Calculated properties

- Si₂Ge≡Ge• centre near the SiO2/relaxed Si0.5Ge0.5(001) interface, 0.5 Å into the Si0.5Ge0.5 from interface 2, total charge 0, reaction: Ge-H + H2O → Ge-OH + H2: HSE06 hybrid DFT (remark: one path at one site in one model; not checked against measurements) E_rel of the initial state (ref. charge-neutral passivated site alone and free H2O) -0.04 eV, ETS − [E(neutral passivated site) + E(H2O, gas)] 2.20 eV
- ordered Hf0.5Zr0.5O2 (Pc), F_O–Sr_Hf center, chemically ordered alloy, most stable configuration at every charge state: r2SCAN meta-GGA (remark: not checked against measurements) relaxation volume in charge state -3 with the Fermi level at the valence band maximum 16.5 Å^3, relaxation volume at charge -3, Fermi level at the bottom of the conduction band 10.2 Å^3
- amorphous In-Ga-Zn oxide (In:Ga:Zn = 1:4:1), hydroxyl's H at an O vacancy holding two H (charge +2): HSE06 on r2SCAN geometries (remark: such values missed their lab check, which had only other elements; a learned potential made the glass; some sites aren't minima in HSE06; some sites include a lasting rearrangement of the glass) absolute ²H quadrupole coupling constant C_Q, averaged over 9 sites 0.235 MHz, magnitude of the ²H NQCC C_Q, lowest of 9 sites 0.173 MHz, upper end of the range of ²H C_Q magnitudes at 9 sites 0.291 MHz, 1σ spread in the magnitude of C_Q(²H) across 9 sites 0.034 MHz
- Si(110), with one H on each top Si atom, etch step H2O2(g) → H2O (near the surface, with no covalent bond to it) + O (on the site's own Si and its neighbour Si), with the surface's Si-Si (the named bond) parted (the first reaction of H2O2 near the Si-Si chain bond of (*Si)(*SiH)2Si(OH)), 1.25 nm² cell: rev-vdW-DF2//r2SCAN+rVV10 (remark: r2SCAN+rVV10 missed its lab check on barriers; a structure isn't fully relaxed; another bond may react more easily) Ea (from the adsorbed state) 0.62 eV, barrier height relative to the separated reactants 0.25 eV, reverse barrier 5.02 eV
- OH-containing amorphous SiO2 (OH/Si molar ratio 1/6, cell composition Si36O75H6), reaction Si-O + H2S → Si-SH + H-O of one molecule with one Si-O bond, in the product state after cleavage of one typical Si–O bond (length 1.61 Å, Si–O–Si angle 156°, Si center bound to 4 O, departing O to 2 Si): r2SCAN+rVV10 (remark: the glass is a bond-switching model) internuclear distance r between the attacked silicon and the leaving oxygen 2.90 angstrom, separation between the Si under attack and the incoming molecule's S 2.12 angstrom, separation between the incoming molecule's S and the transferred H 3.82 angstrom, O···H distance (leaving atom to transferred atom) 0.97 angstrom
- gas-phase ion-pair formation e⁻ + W(CO)5(SMe2) → W(CO)5⁻ + Me2S⁺ + e⁻: B2GP-PLYP-D3(BJ)//ωB97X-D3(BJ) (remark: not checked against measurements) Eth (thermochemical, 0 K) 8.19 eV
- Mo(CH2CHCH2)Cp(CO)2 adsorbed on Mo(321) precovered with 6.6 CO per nm², 1.67 nm² cell: RPBE//rev-vdW-DF2 (remark: the same calculation in rev-vdW-DF2 missed its lab check on clean surfaces; an adsorbate's ring lies on the surface, and has nearly left its metal) adsorption energy E_ads (negative = bound) -0.54 eV
- rutile GeO2, F_O–N_O center, charge +1, spin 1/2, about C2v symmetry, nucleus: O with 3 Ge at 1.88 to 1.91 Å, 3.18 Å from the atom with the most spin, mean of 2 alike: r2SCAN on HSE06 geometries nuclear quadrupole coupling constant of ¹⁷O 7.75 MHz, N↑ − N↓ in the atom's Voronoi cell 0.003 electrons
- wurtzite GaN (P63mc), Zn_Ga–Zn_Ga center, charge 0, spin 1, about Cs symmetry, nucleus: Ga with 4 N at 1.92 to 1.97 Å, 3.3 Å from the atom with the most spin: PBEsol on HSE06 geometries (remark: probably depends on the cell's size) ⁶⁹Ga quadrupolar coupling constant CQ -10.2 MHz, N↑ − N↓ in the atom's Voronoi cell 0.002 electrons
- 3C-SiC (space group F-43m) with 1.56% of the Si atoms replaced by B (7.6×10²⁰ cm⁻³), periodic dopants in charge state q = 0, undoped lattice parameters from r2SCAN, w/o SOC: LAK on r2SCAN geometries (remark: not checked against measurements) host-core-aligned shift of the valence band maximum (VBM) with doping 0.102 eV, valence-band-edge spectral weight after doping 94 %, proportion of the VBM wavefunction residing on B 1.3 %, CBM shift upon doping, with host-core alignment 0.066 eV, spectral weight retained by the conduction band edge 100 %, CBM weight on B 0.2 %
- interstitial H in amorphous In-Sn-Zn oxide (In:Sn:Zn = 1:1:1), 150-atom sample no. 1, Fermi level at the conduction band minimum, against ½H2: HISS (remark: a learned potential made the glass; not checked against measurements) min. E_f over sites (charge state +1) -1.44 eV, ΔEf(q = -1) at the lowest-energy site, with q = -1 limited to the hydride 0.46 eV
- monoclinic HfO2, Ba_Hf–H_i center, total spin moment of 1 μB in the -2 charge state and 0 μB in the -3 charge state: HISS (remark: one charge is never the lowest (negative U); one vibration describes it poorly; such barriers missed their lab check, and real ones can be far lower) classical electron-capture energy barrier from the crossing of the configuration-coordinate curves, initial charge -2 0.27 eV, Marcus barrier for electron capture in charge state -2 0.29 eV
- bare Ir(111), N atom (bonded to 2 C and Al, and to Ir of the surface; one of 2 alike) of intact adsorbed Al(NMe2)3, coverage 0.98 per nm²: PBEsol ΔSCF on r2SCAN+rVV10 geometries (remark: its lab check passed, but had no case like this) N 1s core-level binding energy (CLBE, Fermi-level reference, aligned to one measured peak) 398.49 eV
- H-terminated Ge(111) (one H per surface Ge atom), etch step (*Ge)2Ge(OH)2 + H2O(g) → (*Ge)Ge(OH)3 + *GeH (H2O breaking the Ge-Ge back bond; once the site has reacted with 1 H2O), cell area 1.25 nm²: RPBE//r2SCAN+rVV10 (remark: r2SCAN+rVV10 missed its lab check on barriers) Ea (from the adsorbed state) 1.72 eV, barrier height relative to the separated reactants 1.48 eV, reverse barrier 0.85 eV
- host Si-O bond close to the interface of an amorphous Al2O3 film on amorphous SiO2, 0.4 Å into the amorphous Al2O3 from interface 1, total charge 0, reaction: Si-O + H2 → Si-H + H-O: HISS (remark: one path at one site in one model; not checked against measurements) energy of reaction (final minus initial state) 0.79 eV
- amorphous InGaO_x (In/Ga = 2/1), O atom (bonded to 1 In and 2 Ga; 2.71 Å from the defect) at interstitial H (charge -1; as a hydroxyl; nearest metals In at 2.6 Å, In at 2.6 Å, In at 2.6 Å, Ga at 2.8 Å and In at 2.9 Å): r2SCAN meta-GGA (remark: such values missed their lab check; a learned potential made the glass; it may ionize in a larger cell; metals trap two of the electrons, and in HSE06 such forms are almost never as stable as charge +1) electric quadrupole coupling constant C_Q of the O-17 nucleus 4.58 MHz, ηQ 0.51
- Pb2ZrTiO6 (R3m), Nb on Pb's site, on the 3a site with 9 O neighbours at a mean 2.77 Å: HSE06 hybrid DFT (remark: a lower state may be missing) ZPL energy for hole capture by the +2 charge state 2.43 eV, structural relaxation energy after a defect of charge +2 captures a hole 1.17 eV, average vibrational quantum for hole capture by a center of charge +2 64 meV, classical hole capture barrier from the configuration coordinate diagram (initial charge +2) 0.34 eV, luminescence band maximum for radiative capture of a hole by the defect with charge +2 1.26 eV, free-to-bound emission linewidth at 300 K (hole capture in charge state +2) 0.70 eV
- prereaction complex for gas-phase formation of MoO2(OH)2 and HCl from MoO2(OH)Cl and H2O by protonolysis, singlet state: PW6B95-D3(BJ)//ωB97X-D3(BJ) (remark: not checked against measurements) enthalpy change from the free reactants at 298 K -32.3 kJ mol⁻¹
- carbon dangling bond (three silicon neighbors) with added chlorine near the interface between SiO2 and the polar faces of 4H-SiC, interface 2 (SiO2 on the carbon face, (000-1), of 4H-SiC), 0.9 Å into the 4H-SiC: HSE06 hybrid DFT (remark: one site in one model) d(Cl–C), shortest bond of the Cl atom, q = 0 1.753 angstrom, IAO charge on the chlorine atom (q = 0) 0.09 e
- the reaction MoI4* + SiH3* → MoI3* + SiH3I* on Si-terminated Mo5Si3(110): RPBE//rev-vdW-DF2 (remark: only an estimate, as no saddle converged) activation energy relative to the separately adsorbed reactants 1.32 eV
- amorphous InZnO_x (In/Zn = 1/1), Zn atom (bonded to 4 O; 2.32 Å from the defect) at an O vacancy holding one H (charge +1; as H on metal; the missing O was bonded to 2 In and 2 Zn; nearest metals Zn at 1.9 Å, In at 2.1 Å, In at 2.2 Å, Zn at 2.3 Å and Zn at 3.0 Å): LAK on r2SCAN geometries (remark: such values missed their lab check; a learned potential made the glass) ⁶⁷Zn quadrupolar coupling constant C_Q -18.2 MHz
- CH3I on Al/Cu-terminated η2-CuAl(001) (axis setting b < c < a): detailed balance with unit sticking on rev-vdW-DF2 (remark: this method missed its lab check on binding energies) log₁₀ of the desorption rate coefficient in s⁻¹ at 200 °C 9.0, log₁₀ of the desorption rate coefficient in s⁻¹ at 300 °C 9.9, log₁₀ of the desorption rate coefficient in s⁻¹ at 400 °C 10.5
- reaction SiH(CH3)3* → SiH(CH3)2* + CH3* on Ru(0001) precovered with 3.1 Me-amd per nm², 1.59 nm² cell, Me-amd: N,N'-dimethylacetamidinate: rev-vdW-DF2 (remark: the barrier may be too high, as the path starts above the reactants' lowest state; the barrier may be too low, as DFT didn't follow the whole path) breaking Si-C bond distance at the TS 2.70 angstrom, magnitude of the imaginary vibrational wavenumber at the saddle point, slab kept rigid 399 cm^-1, net atomic Bader charges summed over the adsorbate in the transition state -0.26 e, ΔE_ZPE‡ for the forward reaction -0.10 eV
- one F atom on free-standing graphene with a divacancy whose 4 rim atoms each carry one H: RPBE-D3(0) on r2SCAN+rVV10 geometries (remark: r2SCAN+rVV10 missed the one such barrier measured; the highest hop lies on one face, not in the crossing; partly strain, at r2SCAN+rVV10's lattice constant) penetration barrier through the sheet from the landing site 1.67 eV, transition-state energy ETS for penetration (isolated-atom reference) -0.82 eV, permeation transition-state energy relative to ½ F2 0.16 eV, ETS for crossing the sheet vs an adatom on the pristine sheet 0.71 eV
- gaseous OsS, name: osmium monosulfide: binary-encounter-Bethe (BEB) theory on G0W0 levels//ωB97X-D3(BJ) (remark: not checked against measurements) maximum total electron-impact ionization cross section 10.9 Å², electron ionization (EI) cross-section peak energy 60 eV
- bilayer of GaSe-type GaInSe2 (Se-In-Ga-Se from the bottom) on ZrSe2 midway between AbC AccA and AbC BaaB stacking, bottom-up stacking notation, uppercase anions, strained into a commensurate 1×1 cell: optB86b-vdW (remark: not checked against measurements) out-of-plane potential difference (top minus bottom, in vacuum) 291.4 mV
- reaction CH3C(C)C(C)CH3* → 2 CH3CC* on Ru/Si-terminated CsCl-type RuSi(110) precovered with 14.4 Si per nm², supercell area of 0.97 nm²: r2SCAN+rVV10//rev-vdW-DF2 (remark: the same calculation in rev-vdW-DF2 missed its lab check on clean surfaces' barriers; the surface itself rearranges; the layer rearranges into a higher form than its reference, and a lower one may exist; the barrier may be too low, as DFT didn't follow the whole path) Ea from the adsorbed reactant 3.67 eV
- the aqueous cleavage of the Si-O bond of Si(OSiH3)(OH)2-OSiH3 (a cluster model of SiO2) by H3PO4, 6 further explicit waters, etchant at 1 mol/L, associative path: PBE0-D3(BJ)/SMD//B3LYP-D4 (remark: this method missed its lab check; the change with temperature is unreliable) log10 of the per-bond transition state theory rate in s⁻¹ at 80 °C in 1 M etchant 0.6, log10 of the per-bond transition state theory rate in s⁻¹ at 160 °C in 1 M etchant 0.7
- SiI2N(CH3)2(ads) → SiIN(CH3)2(ads) + I(ads) on C54-TiSi2(131) (Si/Ti termination, a < b < c): harmonic transition-state theory on rev-vdW-DF2 (remark: this method missed its lab check on barriers; an adsorbate has partly split; no saddle was found on the path) log10(k1/s⁻¹), forward step, T = 200 °C 12.9, log10(k1/s⁻¹), forward step, T = 300 °C 13.0, log10(k1/s⁻¹), forward step, T = 400 °C 13.0
- metal-ferroelectric-metal stack of (111)-oriented Pca2_1 Hf0.5Zr0.5O2 and Rh(111) electrodes at zero bias, 6 cation planes thick, ordered alloy, fcc Rh strained to fit the film, abrupt single-domain model, polarization counted from cubic fluorite, with 1/2 F added for each outermost cation at its top interface, at the top electrode: LDA on r2SCAN+rVV10 geometries (remark: the same calculation in r2SCAN+rVV10 missed its lab check; rough, as the potential in the film isn't linear; includes any change in the interface's bonding) change in the interfacial barrier EC − EF on ferroelectric switching (P away from minus toward the electrode) -0.34 eV
- gas-phase abstraction reaction between Cu(Me-amd) and OH producing Cu(CH3NC(CH2)NCH3) plus H2O, Me-amd: N,N'-dimethylacetamidinate: ωB97M-V//ωB97X-D3(BJ) Eckart tunneling coefficient of the highest-lying transition state at 100 °C 1, Eckart tunneling coefficient of the highest-lying transition state at 200 °C 1, Eckart tunneling coefficient of the highest-lying transition state at 300 °C 1, Eckart tunneling coefficient of the highest-lying transition state at 400 °C 1
- prereaction complex for gas-phase formation of Ti(PH2)I3 and HI from TiI4 and PH3 by protonolysis, singlet state: r2SCAN-D4//ωB97X-D3(BJ) (remark: not checked against measurements) enthalpy change from the free reactants at 298 K -23.5 kJ mol⁻¹